Computed values

HSE06 gives a pair made of a S substitutional on N and a Zr substitutional on Al in AlN (charge +1, spin 1/2, about Cs symmetry, nucleus: N with 4 Al at 1.96 to 1.98 Å and 1 Zr at 2.42 Å, 2.42 Å from the atom with the most spin) an isotropic part of the nitrogen-14 hyperfine tensor of -1.09 MHz, a dipolar hyperfine coupling T of ¹⁴N (A∥ = A_iso + 2T) of 1.17 MHz, a ¹⁴N NQCC of -0.39 MHz, a η of 0.88, a Voronoi atomic spin population ρ of 0.032 electrons and a p-projected spin magnetization within the atom's PAW sphere of 0.005 electrons.